Relaxed structures from a DFT study of these cases:
- an O vacancy with added 2 F near the interface of orthorhombic Hf0.5Zr0.5O2(100) on amorphous Al2O3
- an O vacancy near the interface of orthorhombic Hf0.5Zr0.5O2(100) on amorphous Al2O3

They can include metastable forms and reference structures, such as a clean host or a free molecule. Learned potentials proposed many of the starting structures, and made any amorphous part.

A periodic cell (Al54F2Hf25O180Zr25), relaxed in r2SCAN:
286
Lattice="11.3069 0 0 0.0483 11.343 0 0 0 24.4208" pbc="T T T"
O 7.116 3.942 0.004
O 6.2 1.587 0.068
O 8.618 6.115 0.149
O 3.614 8.172 0.115
O 7.519 8.696 0.127
O 4.492 10.763 0.102
O 1.381 3.401 0.159
O 4.698 4.473 0.211
O 10.087 10.07 0.387
O 9.035 2.179 0.536
O 11.132 6.442 0.507
O 1.83 10.979 0.51
Zr 6.432 11.091 0.935
Zr 4.141 6.377 1.048
Zr 1.913 1.644 1.131
Zr 8.865 4.242 1.135
Zr 11.102 8.306 1.228
Hf 5.546 3.033 1.442
Hf 1.075 5.06 1.41
Hf 9.884 0.606 1.548
Hf 7.546 7.203 1.5
Hf 3.257 9.725 1.463
O 3.793 1.815 1.788
O 8.173 10.942 1.966
O 10.649 4.054 2.079
O 1.548 8.6 2.066
O 5.926 6.153 2.223
O 9.442 7.91 2.411
O 0.418 1.127 2.492
O 7.31 3.404 2.546
O 2.796 5.631 2.522
O 5.095 10.206 2.469
O 6.072 1.21 2.691
O 3.867 7.99 2.726
O 1.634 3.385 2.771
O 8.368 5.662 2.788
O 10.575 10.26 2.869
O 0.377 6.412 3.089
O 7.095 8.534 3.094
O 2.646 10.938 3.116
O 9.399 1.751 3.227
O 4.877 3.924 3.207
Zr 4.352 0.644 3.713
Zr 8.798 9.653 3.701
Zr 11.147 2.887 3.776
Zr 2.113 7.434 3.785
Zr 6.589 5.121 3.858
Hf 7.562 1.841 4.067
Hf 3.073 4.082 4.1
Hf 9.884 6.364 4.059
Hf 5.327 8.662 4.075
Hf 0.804 10.897 4.097
O 3.168 2.02 4.612
O 7.724 11.12 4.623
O 10.007 4.333 4.66
O 5.45 6.62 4.689
O 0.948 8.864 4.651
O 0.142 1.277 5.132
O 2.414 5.823 5.122
O 9.219 8.089 5.079
O 4.683 10.396 5.108
O 6.943 3.528 5.187
O 5.804 1.307 5.37
O 1.31 3.553 5.397
O 8.096 5.825 5.368
O 3.556 8.13 5.373
O 10.36 10.369 5.445
O 8.835 2.017 5.839
O 4.354 4.293 5.827
O 11.129 6.565 5.804
O 6.637 8.863 5.772
O 2.086 11.089 5.826
Zr 1.949 1.79 6.4
Zr 8.754 4.085 6.41
Zr 4.236 6.368 6.394
Zr 11.001 8.633 6.41
Zr 6.512 10.908 6.381
Hf 9.966 0.605 6.737
Hf 5.502 2.884 6.743
Hf 0.97 5.148 6.709
Hf 7.771 7.422 6.679
Hf 3.257 9.708 6.726
O 6.088 6.252 7.238
O 3.789 1.734 7.272
O 10.589 3.999 7.299
O 1.537 8.591 7.296
O 8.302 10.828 7.342
O 0.445 1.109 7.742
O 2.741 5.661 7.707
O 7.27 3.423 7.784
O 9.509 7.951 7.754
O 5.045 10.215 7.761
O 1.614 3.392 8.044
O 8.458 5.675 7.982
O 3.916 7.965 7.988
O 6.15 1.176 8.061
O 10.629 10.192 8.056
O 0.39 6.307 8.439
O 7.142 8.518 8.383
O 9.402 1.793 8.488
O 4.907 4.003 8.482
O 2.672 10.828 8.482
Zr 4.384 0.599 9.039
Zr 6.632 5.188 9.016
Zr 2.13 7.392 8.996
Zr 11.112 2.874 9.052
Zr 8.777 9.686 9.128
Hf 3.102 4.034 9.341
Hf 9.901 6.388 9.332
Hf 0.801 10.845 9.284
Hf 7.615 1.918 9.422
Hf 5.391 8.615 9.368
O 5.404 6.584 9.827
O 3.203 1.999 9.92
O 10.083 4.383 9.992
O 0.994 8.851 9.954
O 7.746 11.267 10.004
O 2.448 5.741 10.241
O 0.19 1.208 10.328
O 6.974 3.611 10.401
O 9.379 8.097 10.394
O 4.768 10.368 10.406
O 8.08 5.911 10.543
O 3.515 8.04 10.617
O 10.297 10.444 10.644
O 1.315 3.496 10.713
O 5.74 1.349 10.778
O 7.029 9.011 10.832
O 8.901 2.074 11.177
O 4.354 4.26 11.206
O 11.149 6.622 11.187
O 2.121 10.978 11.166
Zr 1.905 1.624 11.535
Zr 4.127 6.279 11.644
Zr 8.654 4.218 11.683
Zr 11.06 8.776 11.653
Zr 6.616 10.924 11.678
Hf 0.811 5.069 11.891
Hf 7.907 7.461 11.951
Hf 3.226 9.511 11.977
Hf 10.042 0.651 12.175
Hf 5.413 2.836 12.199
O 5.992 6.767 12.325
F 5.207 9.202 12.37
O 3.489 1.967 12.75
O 10.479 4.13 12.669
O 2.356 5.916 12.737
O 8.488 10.706 12.709
O 1.552 8.52 12.777
O 0.413 1.66 12.949
O 7.096 3.652 12.994
O 8.462 5.815 13.116
O 9.669 8.151 13.137
O 11.224 10.38 13.1
O 6.524 1.237 13.276
O 3.881 7.564 13.475
O 7.323 8.379 13.759
O 9.405 1.969 13.874
O 1.392 3.855 13.939
Al 5.657 7.664 13.924
O 3.049 10.333 13.878
F 5.584 10.558 13.932
Al 10.951 2.979 13.964
O 4.436 3.821 14.108
Al 2.165 7.129 14.082
Al 8.657 9.555 14.114
Al 2.928 2.89 14.182
Al 1.295 9.922 14.211
Al 7.781 2.592 14.257
O 0.325 6.384 14.49
Al 7.739 5.639 14.715
Al 10.164 7.354 14.724
O 5.992 6.049 14.811
Al 6.388 0.39 14.928
Al 4.502 5.165 15.204
Al 4.277 10.046 15.189
O 1.665 8.432 15.285
O 7.838 10.629 15.32
O 8.125 4.057 15.363
Al 0.97 4.954 15.412
O 2.779 5.796 15.378
O 10.055 9.056 15.403
O 2.432 2.036 15.535
O 5.278 8.538 15.477
O 6.954 1.873 15.618
O 10.819 3.853 15.601
O 0.834 10.973 15.643
O 8.898 6.601 15.718
O 5.034 0.098 16.035
Al 1.701 0.907 16.544
Al 9.357 3.954 16.638
O 3.226 9.988 16.616
Al 11.031 9.975 16.582
O 4.473 4.865 16.953
Al 6.126 8.162 17.01
Al 2.228 8.641 16.97
Al 8.226 10.327 17.008
O 1.181 5.219 17.227
Al 7.321 1.998 17.287
O 9.076 2.325 17.323
O 7.868 8.637 17.324
O 6.636 6.472 17.439
Al 2.94 5.652 17.471
O 9.845 10.907 17.471
Al 8.555 6.876 17.65
Al 4.333 11.05 17.611
O 0.486 1.409 17.75
O 7.32 0.298 17.838
O 3.117 7.376 17.766
O 0.721 9.16 17.804
O 2.801 0.694 17.93
Al 5.95 4.869 17.936
O 5.35 9.419 17.944
O 8.951 5.067 17.962
O 6.441 3.208 18.077
Al 10.135 1.211 18.211
O 10.329 7.138 18.248
Al 0.224 5.849 18.59
O 5.056 0.242 19.125
Al 1.629 1.111 19.215
O 3.113 5.349 19.295
Al 0.039 8.333 19.299
Al 6.914 0.085 19.541
O 1.22 7.002 19.48
Al 5 9.247 19.632
O 5.836 4.981 19.693
O 7.98 6.814 19.72
O 10.194 2.088 19.793
O 1.654 2.864 19.762
O 10.833 4.732 19.758
Al 3.066 7.248 19.76
O 3.211 9.222 19.83
Al 9.027 5.14 19.945
O 4.981 7.505 19.891
O 0.523 11.184 19.976
O 8.756 0.151 20.102
O 9.829 8.898 20.135
Al 3.047 3.888 20.243
O 4.434 2.83 20.299
O 8.127 3.691 20.312
O 6.805 1.62 20.414
Al 0.058 3.21 20.423
Al 6.27 3.374 20.381
Al 6.304 6.489 20.354
O 6.441 9.979 20.395
Al 4.419 1.09 20.509
O 2.733 0.568 20.57
Al 8.597 1.964 20.663
Al 10.25 10.584 20.674
Al 2.048 10.244 20.756
O 0.822 8.938 20.973
Al 8.908 7.693 21.145
O 9.319 5.987 21.562
O 3.037 7.17 21.803
O 2.516 4.291 21.939
O 5 0.296 22.006
O 0.198 2.757 22.128
O 6.428 6.27 22.085
O 7.758 8.7 22.064
Al 6.32 10.294 22.134
O 6.183 3.541 22.227
O 8.716 2.069 22.433
O 0.469 6.342 22.433
Al 0.281 8.102 22.412
O 2.783 10.085 22.424
O 10.307 10.556 22.424
Al 2.13 5.896 22.641
O 5.299 8.891 22.578
Al 3.595 8.544 22.808
Al 1.781 2.975 22.911
O 9.88 7.977 22.909
Al 3.624 0.128 23.132
Al 6.598 7.781 23.127
Al 7.206 2.501 23.31
Al 10.058 5.996 23.287
O 2.732 1.604 23.394
Al 10.175 2.462 23.442
Al 6.045 4.982 23.382
Al 8.858 9.575 23.414
O 7.445 10.871 23.394
O 10.039 4.223 23.774
O 0.826 8.924 23.836
Al 0.259 10.667 23.823
O 11.158 1.083 24.228
O 5.919 6.681 24.338
O 2.418 5.828 24.371

A periodic cell (Al54F2Hf25O180Zr25), relaxed in r2SCAN:
286
Lattice="11.3069 0 0 0.0483 11.343 0 0 0 24.4208" pbc="T T T"
O 7.113 3.948 0.019
O 6.201 1.581 0.079
O 3.61 8.178 0.109
O 7.487 8.716 0.125
O 4.486 10.769 0.097
O 1.383 3.398 0.176
O 4.693 4.475 0.22
O 8.614 6.12 0.152
O 10.074 10.077 0.376
O 9.007 2.17 0.512
O 11.122 6.446 0.528
O 1.812 10.973 0.526
Zr 6.438 11.074 0.917
Zr 4.142 6.382 1.047
Zr 1.921 1.637 1.137
Zr 8.868 4.246 1.137
Zr 11.107 8.322 1.219
Hf 5.552 3.033 1.448
Hf 1.077 5.065 1.421
Hf 9.887 0.611 1.543
Hf 7.547 7.212 1.493
Hf 3.258 9.727 1.46
O 3.798 1.817 1.799
O 8.178 10.946 1.959
O 10.655 4.038 2.073
O 1.558 8.585 2.059
O 5.936 6.158 2.221
O 9.452 7.916 2.408
O 0.426 1.131 2.497
O 7.322 3.406 2.546
O 2.81 5.631 2.527
O 5.105 10.205 2.464
O 6.082 1.212 2.693
O 3.879 7.994 2.726
O 1.643 3.392 2.786
O 8.381 5.668 2.787
O 10.594 10.261 2.853
O 0.395 6.396 3.105
O 7.111 8.536 3.1
O 2.66 10.94 3.118
O 9.412 1.755 3.218
O 4.893 3.927 3.212
Zr 4.371 0.642 3.712
Zr 8.816 9.657 3.695
Zr 11.161 2.891 3.778
Zr 2.133 7.428 3.784
Zr 6.604 5.128 3.856
Hf 7.574 1.845 4.061
Hf 3.09 4.086 4.106
Hf 9.896 6.373 4.058
Hf 5.343 8.663 4.077
Hf 0.82 10.902 4.092
O 3.195 2.022 4.622
O 0.972 8.866 4.641
O 7.738 11.121 4.613
O 10.027 4.343 4.657
O 5.461 6.621 4.686
O 0.171 1.284 5.135
O 2.438 5.828 5.13
O 9.244 8.1 5.08
O 4.709 10.398 5.115
O 6.967 3.533 5.18
O 5.824 1.31 5.366
O 1.336 3.556 5.412
O 8.116 5.837 5.367
O 3.579 8.135 5.379
O 10.393 10.377 5.428
O 8.869 2.027 5.824
O 4.377 4.298 5.832
O 11.154 6.569 5.808
O 6.654 8.86 5.784
O 2.109 11.087 5.835
Zr 1.984 1.794 6.405
Zr 8.786 4.094 6.402
Zr 4.261 6.375 6.402
Zr 11.046 8.637 6.394
Zr 6.541 10.91 6.378
Hf 10.014 0.626 6.714
Hf 5.53 2.888 6.734
Hf 1.001 5.157 6.718
Hf 7.804 7.433 6.687
Hf 3.289 9.708 6.736
O 6.119 6.27 7.234
O 3.818 1.732 7.296
O 10.624 4 7.3
O 1.574 8.584 7.293
O 8.357 10.825 7.292
O 0.49 1.118 7.748
O 2.774 5.663 7.715
O 7.3 3.423 7.755
O 9.56 7.961 7.752
O 5.083 10.213 7.782
O 6.187 1.169 8.032
O 8.499 5.683 7.972
O 3.939 7.968 8.003
O 10.693 10.208 8.03
O 1.656 3.397 8.068
O 7.201 8.523 8.417
O 9.45 1.794 8.471
O 4.943 3.993 8.485
O 0.427 6.303 8.453
O 2.72 10.832 8.5
Zr 4.428 0.601 9.04
Zr 6.669 5.192 9.006
Zr 2.168 7.389 9.014
Zr 11.15 2.885 9.056
Zr 8.881 9.712 9.063
Hf 9.93 6.398 9.34
Hf 0.852 10.859 9.292
Hf 7.651 1.915 9.385
Hf 3.149 4.029 9.363
Hf 5.433 8.598 9.386
O 5.417 6.559 9.82
O 1.027 8.853 9.936
O 7.79 11.236 9.918
O 3.259 1.994 9.968
O 10.11 4.384 9.998
O 0.243 1.223 10.338
O 7.077 3.63 10.338
O 2.52 5.746 10.253
O 9.379 8.127 10.393
O 8.114 5.917 10.525
O 4.794 10.36 10.464
O 10.355 10.456 10.618
O 5.813 1.4 10.727
O 1.358 3.514 10.746
O 3.584 8.065 10.675
O 6.909 8.964 10.925
O 8.933 2.039 11.153
O 4.433 4.236 11.237
O 11.18 6.63 11.179
O 2.158 10.974 11.206
Zr 1.938 1.631 11.572
Zr 11.106 8.779 11.642
Zr 6.656 10.929 11.61
Zr 8.659 4.183 11.653
Zr 4.163 6.271 11.676
Hf 0.832 5.076 11.932
Hf 7.949 7.457 11.933
Hf 3.326 9.55 12.027
Hf 10.085 0.66 12.155
Hf 5.348 2.744 12.261
O 5.972 6.903 12.299
O 10.474 4.121 12.663
O 2.388 5.986 12.738
O 8.519 10.745 12.673
O 1.583 8.57 12.778
F 5.261 9.727 12.846
O 3.452 2.069 12.852
O 0.447 1.663 12.957
O 7.138 3.338 12.98
O 8.357 5.732 13.081
O 9.73 8.116 13.109
O 11.202 10.387 13.098
O 6.042 0.791 13.234
O 3.909 7.703 13.502
O 7.431 8.376 13.712
O 9.478 1.957 13.914
O 1.37 3.941 13.888
Al 5.728 7.773 13.906
O 3.002 10.421 13.899
Al 11.008 2.994 13.967
Al 2.158 7.167 14.095
Al 8.712 9.584 14.064
O 4.426 4.017 14.185
Al 1.268 9.958 14.204
Al 2.939 3.07 14.257
Al 7.97 2.7 14.383
O 0.322 6.404 14.465
Al 7.773 5.701 14.748
Al 10.204 7.401 14.734
O 6.066 6.138 14.754
Al 6.361 0.331 14.909
Al 4.147 9.997 15.188
O 7.815 10.617 15.25
Al 4.501 5.404 15.335
O 1.617 8.467 15.287
O 5.542 8.926 15.273
O 8.161 4.114 15.426
Al 0.958 4.994 15.441
O 2.677 5.814 15.399
O 10.058 9.105 15.37
O 6.972 1.838 15.495
O 2.294 2.224 15.568
O 10.832 3.852 15.603
O 0.821 11.02 15.636
O 8.956 6.623 15.708
O 4.924 0.093 15.868
F 4.545 7.106 16.321
Al 1.615 1.012 16.524
O 3.21 9.903 16.647
Al 11.005 10.029 16.576
Al 9.413 3.939 16.701
Al 5.995 8.066 16.884
O 4.373 4.771 17.022
Al 2.134 8.624 17.002
Al 8.164 10.259 16.951
Al 7.31 1.971 17.201
O 9.06 2.289 17.309
O 1.111 5.218 17.276
O 7.784 8.582 17.261
O 6.696 6.366 17.421
O 9.766 10.887 17.436
Al 2.88 5.646 17.544
Al 8.52 6.866 17.647
Al 4.302 11.037 17.557
O 7.246 0.267 17.735
O 0.406 1.392 17.768
O 0.652 9.201 17.819
O 2.756 0.694 17.854
Al 5.902 4.815 17.925
O 2.829 7.365 17.933
O 5.315 9.387 17.89
O 6.44 3.177 17.98
O 9.041 5.064 17.997
O 10.283 7.178 18.241
Al 10.054 1.147 18.287
Al 0.14 5.856 18.627
O 5.032 0.287 19.039
Al 1.601 1.11 19.182
Al 11.278 8.343 19.303
O 3.046 5.353 19.367
Al 6.87 0.091 19.458
O 1.073 6.983 19.626
Al 4.975 9.184 19.579
O 5.803 4.929 19.687
O 7.946 6.794 19.734
O 10.169 2.132 19.807
O 1.64 2.855 19.76
O 10.807 4.742 19.834
Al 2.95 7.242 19.814
O 4.933 7.458 19.866
O 3.197 9.219 19.869
O 8.782 0.187 19.954
Al 9.003 5.135 19.978
O 0.488 11.215 19.969
O 9.772 8.912 20.146
O 4.415 2.817 20.326
O 8.078 3.697 20.32
Al 3.025 3.875 20.267
Al 6.26 6.452 20.333
O 6.402 9.989 20.335
O 6.793 1.6 20.387
Al 0.055 3.214 20.44
Al 6.239 3.357 20.435
O 2.72 0.561 20.518
Al 4.403 1.071 20.467
Al 8.574 1.982 20.643
Al 10.235 10.589 20.667
Al 2.027 10.261 20.754
O 0.766 9 20.984
Al 8.864 7.692 21.146
O 9.271 5.992 21.593
O 2.977 7.189 21.82
O 4.982 0.286 21.97
O 2.5 4.288 21.963
O 0.2 2.747 22.141
O 6.373 6.259 22.077
O 7.713 8.708 22.052
Al 6.304 10.282 22.087
O 6.18 3.514 22.26
O 8.712 2.06 22.414
Al 0.255 8.101 22.396
O 2.752 10.114 22.431
O 10.253 10.594 22.417
O 0.436 6.341 22.462
O 5.265 8.894 22.555
Al 2.098 5.894 22.657
Al 3.559 8.565 22.803
Al 1.775 2.971 22.929
O 9.851 7.999 22.901
Al 3.632 0.136 23.121
Al 6.557 7.782 23.112
Al 7.233 2.49 23.344
Al 10.039 5.997 23.293
O 2.731 1.601 23.401
Al 10.168 2.457 23.429
Al 6.035 4.974 23.389
Al 8.836 9.589 23.401
O 7.419 10.877 23.361
O 10.028 4.219 23.774
O 0.806 8.931 23.818
Al 0.242 10.674 23.809
O 11.154 1.088 24.231
O 5.919 6.682 24.34
O 2.41 5.834 24.382

A periodic cell (Al54F2Hf25O180Zr25), relaxed in r2SCAN:
286
Lattice="11.3069 0 0 0.0483 11.343 0 0 0 24.4208" pbc="T T T"
O 7.119 3.959 0
O 6.205 1.599 0.072
O 3.619 8.188 0.109
O 7.504 8.719 0.124
O 4.495 10.777 0.093
O 1.4 3.41 0.169
O 4.698 4.485 0.209
O 8.623 6.133 0.164
O 10.08 10.089 0.381
O 9.02 2.19 0.522
O 11.135 6.462 0.513
O 1.827 10.991 0.513
Zr 6.436 11.1 0.923
Zr 4.145 6.392 1.039
Zr 1.92 1.651 1.135
Zr 8.863 4.26 1.138
Zr 11.104 8.329 1.224
Hf 5.55 3.05 1.443
Hf 1.08 5.079 1.409
Hf 9.886 0.627 1.547
Hf 7.546 7.23 1.5
Hf 3.262 9.742 1.46
O 3.798 1.833 1.796
O 8.174 10.962 1.964
O 10.653 4.067 2.072
O 1.554 8.616 2.059
O 5.925 6.184 2.223
O 9.443 7.938 2.414
O 0.422 1.154 2.497
O 7.311 3.429 2.546
O 2.799 5.659 2.52
O 5.099 10.231 2.474
O 6.076 1.233 2.695
O 3.873 8.019 2.732
O 1.638 3.415 2.781
O 8.367 5.688 2.795
O 10.586 10.286 2.861
O 0.379 6.435 3.094
O 7.1 8.553 3.114
O 2.653 10.963 3.116
O 9.401 1.775 3.223
O 4.88 3.952 3.205
Zr 4.36 0.668 3.715
Zr 8.806 9.685 3.704
Zr 11.148 2.922 3.777
Zr 2.12 7.458 3.782
Zr 6.587 5.155 3.859
Hf 7.563 1.867 4.067
Hf 3.078 4.115 4.104
Hf 9.881 6.403 4.061
Hf 5.33 8.691 4.088
Hf 0.812 10.929 4.096
O 3.179 2.049 4.621
O 0.954 8.893 4.644
O 7.716 11.143 4.626
O 10.003 4.372 4.654
O 5.448 6.649 4.694
O 0.155 1.311 5.134
O 2.421 5.856 5.125
O 9.22 8.129 5.09
O 4.694 10.429 5.133
O 6.947 3.562 5.186
O 5.809 1.341 5.374
O 1.315 3.587 5.4
O 8.092 5.872 5.379
O 3.56 8.167 5.383
O 10.37 10.406 5.428
O 8.846 2.057 5.826
O 4.359 4.326 5.832
O 11.133 6.603 5.804
O 6.621 8.887 5.817
O 2.094 11.113 5.841
Zr 1.968 1.825 6.4
Zr 8.75 4.128 6.406
Zr 4.241 6.409 6.405
Zr 11.027 8.666 6.393
Zr 6.507 10.943 6.398
Hf 9.986 0.654 6.71
Hf 5.509 2.918 6.747
Hf 0.973 5.187 6.712
Hf 7.769 7.461 6.711
Hf 3.273 9.736 6.758
O 3.801 1.761 7.297
O 10.588 4.035 7.286
O 6.092 6.299 7.257
O 1.552 8.615 7.299
O 8.328 10.855 7.304
O 0.461 1.152 7.742
O 2.744 5.696 7.706
O 7.279 3.452 7.781
O 9.531 7.996 7.761
O 5.061 10.247 7.83
O 1.621 3.433 8.035
O 8.463 5.715 7.986
O 3.93 7.992 8.005
O 10.676 10.231 8.02
O 6.157 1.199 8.052
O 9.406 1.81 8.475
O 4.917 4.043 8.483
O 0.386 6.338 8.453
O 7.177 8.547 8.482
O 2.695 10.858 8.511
Zr 11.111 2.925 9.035
Zr 6.638 5.222 9.029
Zr 2.149 7.418 9.014
Zr 4.395 0.642 9.07
Zr 8.881 9.742 9.055
Hf 3.109 4.082 9.331
Hf 9.887 6.433 9.348
Hf 0.81 10.933 9.293
Hf 7.615 1.933 9.415
Hf 5.4 8.63 9.445
O 3.205 2.051 9.922
O 5.42 6.605 9.87
O 10.081 4.41 9.997
O 1.059 8.923 9.99
O 7.735 11.225 9.957
O 2.478 5.776 10.239
O 0.157 1.294 10.327
O 6.985 3.637 10.388
O 9.307 8.164 10.411
O 8.089 5.926 10.544
O 3.527 8.054 10.621
O 4.737 10.403 10.575
O 10.331 10.474 10.597
O 5.747 1.399 10.74
O 1.307 3.564 10.69
O 6.771 8.977 11.073
O 2.055 11.128 11.119
O 8.85 2.038 11.173
O 4.35 4.293 11.219
O 11.107 6.657 11.17
Zr 1.887 1.745 11.551
Zr 8.634 4.221 11.679
Zr 4.139 6.275 11.718
Zr 11.054 8.792 11.652
Zr 6.656 10.992 11.665
Hf 3.114 9.623 11.848
Hf 0.749 5.088 11.896
Hf 7.886 7.451 11.978
Hf 10.045 0.646 12.163
Hf 5.394 2.864 12.237
O 6.037 6.623 12.38
O 10.453 4.076 12.655
O 2.254 6.042 12.68
O 1.587 8.558 12.738
O 8.512 10.665 12.679
O 3.486 1.984 12.771
F 4.686 8.647 12.753
O 0.407 1.608 12.956
O 7.112 3.626 13.012
O 8.524 5.788 13.117
O 9.693 8.124 13.139
O 11.217 10.356 13.088
O 6.504 1.213 13.224
F 5.652 10.44 13.703
O 9.409 1.906 13.85
O 1.364 3.845 13.836
O 7.355 8.311 13.793
O 3.045 10.341 13.817
Al 10.951 2.928 13.945
O 4.046 6.745 13.988
Al 5.728 7.505 14.004
O 4.449 3.846 14.087
Al 8.681 9.511 14.092
Al 2.928 2.946 14.199
Al 2.162 6.909 14.24
Al 1.317 9.866 14.179
Al 7.816 2.567 14.264
O 0.302 6.302 14.535
Al 7.862 5.563 14.741
Al 10.185 7.328 14.734
Al 6.395 0.319 14.828
O 6.189 5.968 14.927
Al 4.499 5.309 15.087
Al 4.273 9.966 15.099
O 1.726 8.356 15.251
O 7.841 10.586 15.27
O 8.221 3.974 15.377
O 10.086 9.03 15.388
O 2.334 2.128 15.545
Al 0.908 4.836 15.486
O 2.593 5.547 15.488
O 5.31 8.512 15.455
O 6.959 1.797 15.565
O 10.833 3.706 15.614
O 0.861 10.928 15.617
O 8.969 6.552 15.752
O 5.022 0.029 15.892
Al 1.652 0.923 16.511
O 3.251 9.932 16.56
Al 11.037 9.966 16.569
Al 9.398 3.865 16.7
O 4.481 4.956 16.878
Al 6.15 8.134 16.997
Al 2.234 8.616 16.957
Al 8.222 10.3 16.965
Al 7.303 1.968 17.238
O 1.079 5.129 17.315
O 7.885 8.615 17.296
O 9.058 2.256 17.38
Al 2.882 5.573 17.434
O 9.833 10.866 17.445
O 6.669 6.471 17.499
Al 4.339 11.025 17.526
Al 8.572 6.847 17.654
O 3.069 7.316 17.736
O 7.284 0.259 17.774
O 0.442 1.358 17.751
O 0.727 9.14 17.784
O 2.79 0.667 17.858
Al 5.924 4.865 17.886
O 5.359 9.404 17.913
O 6.428 3.206 17.987
O 9.018 5.034 17.985
Al 10.096 1.125 18.3
O 10.317 7.144 18.284
Al 0.185 5.837 18.643
O 5.048 0.251 19.054
Al 1.626 1.095 19.172
O 3.103 5.318 19.274
Al 0.037 8.332 19.296
Al 6.9 0.083 19.479
O 1.211 6.997 19.5
Al 4.997 9.228 19.598
O 5.823 4.95 19.663
O 7.987 6.795 19.738
Al 3.059 7.216 19.715
O 10.211 2.116 19.821
O 1.66 2.844 19.752
O 3.206 9.204 19.796
O 10.832 4.75 19.855
O 4.974 7.488 19.864
O 0.514 11.177 19.949
O 8.812 0.18 19.972
Al 9.026 5.137 19.982
O 9.823 8.899 20.145
Al 3.049 3.872 20.235
O 4.436 2.812 20.296
O 8.104 3.697 20.314
Al 6.295 6.462 20.32
O 6.82 1.606 20.376
Al 0.083 3.213 20.445
Al 6.26 3.365 20.389
O 6.436 9.989 20.362
O 2.734 0.546 20.518
Al 4.415 1.069 20.462
Al 8.603 1.984 20.643
Al 2.054 10.232 20.732
Al 10.257 10.579 20.664
O 0.813 8.951 20.973
Al 8.898 7.693 21.148
O 9.292 5.993 21.603
O 3.036 7.172 21.799
O 2.517 4.294 21.931
O 4.996 0.294 21.972
O 0.216 2.759 22.148
O 6.399 6.269 22.065
O 7.748 8.71 22.057
Al 6.318 10.297 22.107
O 6.184 3.529 22.231
O 8.723 2.07 22.418
O 0.464 6.353 22.441
Al 0.277 8.112 22.41
O 2.787 10.092 22.406
O 10.288 10.585 22.414
Al 2.127 5.903 22.631
O 5.293 8.899 22.56
Al 3.59 8.547 22.795
Al 1.797 2.985 22.921
O 9.876 7.999 22.916
Al 3.633 0.133 23.113
Al 6.585 7.783 23.108
Al 7.226 2.506 23.32
Al 10.057 6.009 23.298
O 2.742 1.606 23.39
Al 10.178 2.473 23.435
Al 6.041 4.984 23.37
Al 8.85 9.59 23.408
O 7.437 10.886 23.373
O 10.042 4.234 23.781
O 0.822 8.947 23.828
Al 0.25 10.685 23.816
O 11.157 1.099 24.235
O 5.926 6.686 24.33
O 2.419 5.84 24.364
